Simulation summary

r²SCAN+rVV10 predicts that a free-standing (110) film of 8 cation layers cut from polar orthorhombic (Pca21) Hf0.5Zr0.5O2 (polar axis c, Hf and Zr in alternate planes, with 1 H2O taken up on each face per 37 Å² cell) (remark: not checked against measurements; sensitive to the arrangement of H; the k-mesh can miss a band edge) has a mean IE of the two faces of 6.29 eV, an E_vac − E_CBM averaged over both faces of 1.81 eV and a computed band gap Eg (counting any surface states) of 4.47 eV. HSE06 on r²SCAN+rVV10 geometries predicts that a freestanding ZrO2 membrane with (001) faces and 6 cation layers, derived from the monoclinic P21/c polymorph (-1.5% equibiaxial strain, adsorbate-free) (remark: not checked against measurements; the k-mesh can miss a band edge) has a mean IE of the two faces of 8.21 eV, an E_vac − E_CBM averaged over both faces of 3.10 eV and a computed band gap Eg (counting any surface states) of 5.10 eV.